According to DFT (r2SCAN), neutral B at an interstitial site in WMo2Ru5 in Fmm2 (32-atom supercell) has a largest displacement magnitude among host-lattice atoms of 0.140 Å. At the PBEsol+DMFT level, Pt substituting for Sn in Ti3Sn in Pm-3m (x_Pt = 25%) shows a maximum PM-phase persistent d-shell moment of 0.296 μB and a maximum equal-time d-shell moment of 1.691 μB. According to HSE06+D3(BJ), a sheet of ordered GaTe0.5S0.5 in P63mc (1 ML) has a calculated electronic band gap of 1.76 eV. At the rVV10 level, a neutral missing S atom (site 3 of 3) in Ta4MoS3Se7 in R3m (45-atom supercell) shows a density of electronic states g(E) within roughly 0.4 eV on either side of the Fermi level of 0.541 states/eV per atom. At the DFT (r2SCAN) level, Ag2SnS2Te in Cmc21 shows a ΔEf of -0.26 eV per atom. According to TM, a (100) film of Fe2RhAu (film thickness ca. 8 Å, Miller indices {110} in the underlying tetragonal lattice, Ag substitution at the outermost Au positions) has a density of electronic states g(E) within roughly 0.2 eV on either side of the Fermi level of 0.850 states/eV per atom, a spin polarization near EF of -53.32 % and a highest spin moment of any atom of 3.090 μB. According to DFT (r2SCAN), a neutral missing Ga atom in Sc2PdGa3 in P63/mmc (36-atom host supercell, chemical potentials taken from the elemental phases) has an E_form of 1.61 eV. According to DFT (PBEsol), a (010) slab of Ba2Se3 in Cmc21 (4.4 Å thick) has a surface energy γ of 0.25 J/m2. According to DFT (r2SCAN), Ca substituting for Ag in AgGa3As2Se2 in P-4m2 (1/4 substitution) has a substitution energy E_sub of -2.41 eV. At the DFT (r2SCAN) level, a (100) slab of ST12 Ge (14.8 Å thick hydrogen-passivated film) shows an E_vac − E_CBM of 3.81 eV. According to DFT (r2SCAN), V3WIr4 in Imm2 has a density of electronic states g(E) within roughly 0.4 eV on either side of the Fermi level of 0.534 states/eV per atom and a mixing energy relative to VIr and WIr in the Cmmm structure of 6.889 meV atom⁻¹. According to r²SCAN+SOC, Pt substituting for Pd in VPd12 in Im-3 (x_Pt = 4.17%) has a density of electronic states g(E) within roughly 0.4 eV on either side of the Fermi level of 1.173 states/eV per atom. According to hybrid DFT (HSE06), a (110) slab of Pd3CuZn in Cmcm (7.9 Å thick) has a workfunction of 4.60 eV. According to DFT (PBEsol), a (001) slab of NiCu in I41/amd (8.7 Å thick) has a surface energy γ of 2.32 J/m2. According to PET-OMat-S (machine-learned potential), Y5CuIn4 in P4/mmm has a mean atomic volume of 25.5 Å3/atom. According to rVV10, CoSe in R-3m has a density of electronic states g(E) within roughly 0.2 eV on either side of the Fermi level of 1.101 states/eV per atom and an average electron speed at the Fermi level of 2.750 10⁵ m/s. At the DFT (PBEsol) level, BaSr3Cu2O6 in C2 (remark: doubtful: it relaxed to a cell whose proportions differ from the given one's by over 8%) shows a density of electronic states g(E) within roughly 0.4 eV on either side of the Fermi level of 0.136 states/eV per atom and a mixing energy relative to Ba2CuO3 and Sr2CuO3 in the Immm structure of 15.96 meV atom⁻¹. According to hybrid DFT (HSE06), a (001) slab of ScCo4Sn2Ge4 in I-42m (8.3 Å thick) (remark: doubtful) has a workfunction of 4.82 eV. According to DFT (r2SCAN), CaLaAgTe3 in P21/m has an incompressibility of 39 GPa. According to WC, Si substituting for In in BaInSnH in P3m1 (1/9 substitution) (remark: doubtful: it includes the strain energy of another functional's geometry) has a substitution energy E_sub of 0.60 eV. At the hybrid DFT (HSE06) level, half-Heusler TmNiSb shows a density of electronic states g(E) within roughly 0.2 eV on either side of the Fermi level of 2.338 states/eV per atom, a spin polarization near EF of -97.55 % and a highest spin moment of any atom of 1.799 μB. According to DFT (PBEsol), NbMo3 in Fm-3m has an elastic modulus C44 of 89.28 GPa, a Poisson's ratio (Voigt–Reuss–Hill average) of 0.310, a polycrystalline longitudinal sound velocity of 6.354 km s⁻¹, a transverse elastic wave velocity in the polycrystal of 3.334 km s⁻¹ and a Debye temperature from elastic wave velocities of 442.5 K. According to vdW-DF, a (110) slab of antifluorite Li2S (8.0 Å thick) has a calculated electronic band gap of 3.81 eV. According to hybrid DFT (HSE06), Zr2TiPt4Si4 in Immm has a calculated electronic band gap of 0.00 eV. According to HISS, a (001) film of YMnGe (around 14 Å in thickness, indices relative to the ordered structure's axes, outermost Y exchanged for La) has a magnetic moment of 1.22 μB/atom. According to DFT (PBEsol), ScFe5 in P6/mmm has a mean atomic volume of 12.6 Å3/atom. At the DFT (r2SCAN) level, Mg2CoAl3 in P63/mmc shows a density of electronic states g(E) within roughly 0.4 eV on either side of the Fermi level of 0.486 states/eV per atom. According to WC, the (100) surface of ZrNbGa in P4/nmm (9.6 Å film) (remark: doubtful: it includes the strain energy of another functional's geometry) has a surface energy γ of 2.27 J/m2. According to DFT (PBEsol), Au3InBiSb in Amm2 has a density of electronic states g(E) within roughly 0.4 eV on either side of the Fermi level of 0.360 states/eV per atom and a mixing energy relative to Au3InBi2 and Au3InSb2 in the Cmcm structure of 1.762 meV atom⁻¹. According to hybrid DFT (HSE06), FeRu5Sn6 in C2/m has a density of electronic states g(E) within roughly 0.4 eV on either side of the Fermi level of 0.365 states/eV per atom, a spin polarization near EF of -35.48 % and a highest spin moment of any atom of 3.170 μB. At the hybrid DFT (HSE06) level, MgZnHf2N4 in C2 shows a crystal density of 7.606 g/cm³, a mean nearest-neighbour distance of 2.058 Å, a mean separation ⟨d⟩ between zinc and its 4 closest neighbors of 2.101 Å and a mean separation ⟨d⟩ between magnesium and its 4 closest neighbors of 2.105 Å. According to DFT (r2SCAN), a (001) film of Ti5MoMn6 (about 12 Å thick ({110} on the underlying cubic axes), with Zr for the outermost Ti) (remark: doubtful) has a workfunction of 3.72 eV.